Computed values

Ba3As14(010)/AgInS2(110); r2SCAN+rVV10 with HSE06 band edges; valence band offset E_v(film) − E_v(substrate) 0.328 eV; conduction band offset E_c(film) − E_c(substrate) 0.632 eV
Pnma TcP3(100) on Pca21 HfO2(100); r2SCAN+rVV10 with HSE06 band edges; valence band offset E_v(film) − E_v(substrate) 3.68 eV; conduction band offset E_c(film) − E_c(substrate) -1.41 eV
hexagonal Si3N4(10-10)/SrMg2Sb2(10-11); r2SCAN+rVV10 with HSE06 band edges; valence band offset E_v(film) − E_v(substrate) -2.28 eV; conduction band offset E_c(film) − E_c(substrate) 2.21 eV
CdCN2(01-12)/AgScO2(0001); r2SCAN+rVV10 with HSE06 band edges; valence band offset E_v(film) − E_v(substrate) -1.80 eV; conduction band offset E_c(film) − E_c(substrate) -1.72 eV
AlN(11-20)/MgS(100); r2SCAN+rVV10 with HSE06 band edges; valence band offset E_v(film) − E_v(substrate) -0.330 eV; conduction band offset E_c(film) − E_c(substrate) 1.48 eV
BiO2(100)/trigonal Si3N4(10-10); r2SCAN+rVV10 with HSE06 band edges; valence band offset E_v(film) − E_v(substrate) -1.19 eV; conduction band offset E_c(film) − E_c(substrate) -5.03 eV
SrCl2(111)/Si2N2O(010); r2SCAN+rVV10 with HSE06 band edges; valence band offset E_v(film) − E_v(substrate) -0.171 eV; conduction band offset E_c(film) − E_c(substrate) -0.175 eV
Si(100)/YN(100); r2SCAN+rVV10 with HSE06 band edges; valence band offset E_v(film) − E_v(substrate) 0.827 eV; conduction band offset E_c(film) − E_c(substrate) 0.878 eV
BP(100)/LaOF(001), lattice match 2; r2SCAN+rVV10 with HSE06 band edges; valence band offset E_v(film) − E_v(substrate) 3.50 eV; conduction band offset E_c(film) − E_c(substrate) -0.943 eV
ZrGeTe4(010)/CuInSe2(110); r2SCAN+rVV10 with HSE06 band edges; valence band offset E_v(film) − E_v(substrate) 0.221 eV; conduction band offset E_c(film) − E_c(substrate) 0.118 eV
Fm-3m SrF2(110) on Pm-3m SrTiO3(110), fit 3; r2SCAN+rVV10 with HSE06 band edges; valence band offset E_v(film) − E_v(substrate) -3.39 eV; conduction band offset E_c(film) − E_c(substrate) 2.34 eV
CaSe(100)/TiO2(100) [P42/mnm]; r2SCAN+rVV10 with HSE06 band edges; valence band offset E_v(film) − E_v(substrate) 2.87 eV; conduction band offset E_c(film) − E_c(substrate) 2.35 eV
BiInO3(010)/LaInO3(001); r2SCAN+rVV10 with HSE06 band edges; valence band offset E_v(film) − E_v(substrate) 0.565 eV; conduction band offset E_c(film) − E_c(substrate) 0.0538 eV
MgBe2N2(0001)/4H SiC(10-10); r2SCAN+rVV10 with HSE06 band edges; valence band offset E_v(film) − E_v(substrate) -1.51 eV; conduction band offset E_c(film) − E_c(substrate) 0.771 eV
Lu2Sn2O7(110)/rhombohedral GeTe(11-20); r2SCAN+rVV10 with HSE06 band edges; valence band offset E_v(film) − E_v(substrate) -4.00 eV; conduction band offset E_c(film) − E_c(substrate) -0.254 eV
K2HgO2(110)/La2O2Se(0001); r2SCAN+rVV10 with HSE06 band edges; valence band offset E_v(film) − E_v(substrate) -1.51 eV; conduction band offset E_c(film) − E_c(substrate) -1.48 eV
AgCuS(110)/SrO2(001), lattice match 2; r2SCAN+rVV10 with HSE06 band edges; valence band offset E_v(film) − E_v(substrate) 2.05 eV; conduction band offset E_c(film) − E_c(substrate) -1.52 eV
Pm-3m LaAlO3(110) on Pnma Ca2GeO4(010); r2SCAN+rVV10 with HSE06 band edges; valence band offset E_v(film) − E_v(substrate) 0.934 eV; conduction band offset E_c(film) − E_c(substrate) 0.350 eV
InAs(110)/cubic GeTe(110); r2SCAN+rVV10 with HSE06 band edges; valence band offset E_v(film) − E_v(substrate) -0.650 eV; conduction band offset E_c(film) − E_c(substrate) -0.641 eV
ZnTe(111)A/Sb2Te3(0001), lattice match 2; r2SCAN+rVV10 with HSE06 band edges; valence band offset E_v(film) − E_v(substrate) 0.270 eV; conduction band offset E_c(film) − E_c(substrate) 2.09 eV
SrS2(100)/SrO(100); r2SCAN+rVV10 with HSE06 band edges; valence band offset E_v(film) − E_v(substrate) 1.53 eV; conduction band offset E_c(film) − E_c(substrate) -0.872 eV
CaTe(100)/AlN(10-10); r2SCAN+rVV10 with HSE06 band edges; valence band offset E_v(film) − E_v(substrate) 1.85 eV; conduction band offset E_c(film) − E_c(substrate) -1.77 eV
MgI2(0001)/GaAs(111)B; r2SCAN+rVV10 with HSE06 band edges; valence band offset E_v(film) − E_v(substrate) -2.58 eV; conduction band offset E_c(film) − E_c(substrate) 0.256 eV
BaCu2S2(101)/Pr2O2Te(101); r2SCAN+rVV10 with HSE06 band edges (remark: 4f levels left out); valence band offset E_v(film) − E_v(substrate) -0.0600 eV; conduction band offset E_c(film) − E_c(substrate) -0.275 eV
Fm-3m Na2S(111) on Pn-3m SiC2N4(111); r2SCAN+rVV10 with HSE06 band edges; valence band offset E_v(film) − E_v(substrate) 0.779 eV; conduction band offset E_c(film) − E_c(substrate) -1.20 eV
MgSe(100)/Ba2NF(10-14); r2SCAN+rVV10 with HSE06 band edges; valence band offset E_v(film) − E_v(substrate) 0.134 eV; conduction band offset E_c(film) − E_c(substrate) 0.832 eV
MgBe2N2(0001)/hexagonal MoTe2(0001); r2SCAN+rVV10 with HSE06 band edges; valence band offset E_v(film) − E_v(substrate) -0.634 eV; conduction band offset E_c(film) − E_c(substrate) 3.58 eV
Cmcm CaPtO3(010) on Pnma LaScO3(111); r2SCAN+rVV10 with HSE06 band edges; valence band offset E_v(film) − E_v(substrate) 1.16 eV; conduction band offset E_c(film) − E_c(substrate) -1.57 eV
La2SiO5(10-1)/Gd2Ti2O7(110); r2SCAN+rVV10 with HSE06 band edges (remark: 4f levels left out); valence band offset E_v(film) − E_v(substrate) -0.338 eV; conduction band offset E_c(film) − E_c(substrate) 1.41 eV
InVO4(010)/KPrO2(0001); r2SCAN+rVV10 with HSE06 band edges (remark: 4f levels left out); valence band offset E_v(film) − E_v(substrate) -3.58 eV; conduction band offset E_c(film) − E_c(substrate) -3.96 eV
Sc2S3(001)/Cu3NbS4(110); r2SCAN+rVV10 with HSE06 band edges; valence band offset E_v(film) − E_v(substrate) -0.369 eV; conduction band offset E_c(film) − E_c(substrate) -1.02 eV
F-43m BeS(110) on I4/mmm XeF2(110); r2SCAN+rVV10 with HSE06 band edges; valence band offset E_v(film) − E_v(substrate) 0.783 eV; conduction band offset E_c(film) − E_c(substrate) 0.982 eV